When rhombohedral KNaCa2Br6 (R3) (keeping the KNaSr2Br6 lattice) is calculated with r2SCAN, the calculated lowest direct bandgap is 5.072 eV.

When rhombohedral fluorine (R-3m) (at a pressure of 4 GPa) is calculated with HLE17 (remark: doubtful: the result may owe much to the strain of another method's geometry), the calculated lowest direct bandgap is 3.416 eV.

We ran DD-r²SCANH on monoclinic tricalcium tungstate (P2_1/c) ([100], [010] shear strain component = +2.25%) and found that its calculated lowest direct bandgap is 5.904 eV.

We ran PBEsol+D3(BJ) on tetragonal BaAg2SiSe4 (I-42m) (under biaxial strain of +1.5% in the (001) plane, other dimensions fixed) (remark: doubtful: the gap is so narrow that the bands may be crossed or inverted) and found that its calculated lowest direct bandgap is 1.133 eV.